Computed values

α-cristobalite SiO₂(101) surface with 4.9 single silanol groups/nm², reaction O-H* + LaCp3 → O-La(C5H5)2* + CpH (first ligand exchange), in-plane supercell area of 1.63 nm²
functional: r²SCAN+rVV10
remark: not checked against measurements
adsorption energy before reaction (negative if bound): -1.61 eV
reaction energy (from the separated reactants to the separated products): -0.29 eV
reaction energy (from the separated reactants to the separated products, at the best site found): -1.01 eV
reaction energy (from the separated reactants to the adsorbed products, before desorption): -1.33 eV
desorption energy of the gaseous product: 1.05 eV